DFT results

1. threefold F beside Si in polar HfO2 at Δμ(O) = −4.5 eV: VASP (PBEsol, Makov-Payne) depth of the first electron 0.544 eV, optical depth of the first electron 2.37 eV, binding energy 0.195 eV
2. fourfold-coordinated vacancy adjacent to two Ti dopants in ZrO2 at Δμ(O) = −4.15 eV: VASP (PBEsol, Makov-Payne) depth of the first electron 1.13 eV, relaxation energy of the first electron 0.841 eV
3. complex of germanium and an adjacent fourfold-coordinated vacancy in Y2O3 with Δμ(O) set to −2 eV: VASP (PBEsol, Makov-Payne) depth of the first electron 2.09 eV, optical depth of the first electron 3.65 eV, correlation energy U -0.838 eV